Computed values

Formula & System & Theory & Remark & Result \\
\hline
bare W(110) & reaction [C2H3O2]* + WF6 → F* + [C2H3O2]WF5* at a full inhibitor layer of acetic acid (bound by AcOH → C2H3O2* + ½ H2; 7.4 per nm²), 1.48 nm² cell, gas at 10 Pa & transition-state theory on r2SCAN+rVV10 & not checked against measurements; a higher saddle may lie on the way; its electronic state is in doubt; the adsorbed precursor is ionized, so this holds only at about one per cell; with estimated vibrations & log10 of the prefactor of the reaction from the adsorbed state in s⁻¹ (400 °C) 11.0; log10 of the rate constant of the reaction from the adsorbed state in s⁻¹ (400 °C) -11.6 \\
TiN(111), with a full layer of O in the places of the next N, and H on one O in three, carrying the product of O-H* + MoCp2H2 → O-MoH(C5H5)2* + H2 & H2 adsorbed, A = 0.93 nm² per cell & optB88-vdW//r2SCAN+rVV10 & not checked against measurements; the precursor's own reaction is doubtful; the reference surface relaxed to a lower form & molecular adsorption energy (negative if bound) -0.14 eV \\
m-HfO2(-111) with surface hydroxyls present as bridging OH (2.3 nm⁻²) and terminal OH (2.3 nm⁻²) & MoCl5 adsorbed, A = 1.31 nm², P = 10 Pa & transition-state theory on ωB97M-V//r2SCAN+rVV10 & not checked against measurements; includes a rearrangement of the surface & log10 of the equilibrium fractional coverage by the intact molecule, ignoring reactions (250 °C) 0.0 \\
a-SiO2 with an OH site density of 4.1 sites/nm² & reaction O-H* + MoO2Cl2 → O-MoO2Cl* + HCl at a full inhibitor layer of (dimethylamino)dimethyl(octyl)silane (bound by SiMe2(nOct)(NMe2) + H* → SiC10H23* + C2H7N; 2.8 per nm²), A = 1.45 nm², P = 10 Pa & transition-state theory on rev-vdW-DF2//r2SCAN+rVV10 & not checked against measurements; an unconfirmed saddle; one patch of a glass that a learned potential made; the separated products may be too high; the slab has a lower form; with estimated vibrations & log10 of the net rate per site in s⁻¹, ignoring competing reactions (250 °C) -18.0; log10 of the net rate per site in s⁻¹, ignoring competing reactions (400 °C) -14.1; log10 of the net rate per site in s⁻¹, ignoring competing reactions (550 °C) -11.5 \\